Sn2GeSi (Pmm2, #25) / GFN1-xTB (tight binding) / average volume per atom 28 Å^3/atom